According to HSE06, a (11-20) surface slab of AlHSiSr (approximately 8 Å thick) has a calculated direct band gap of 1.261 eV.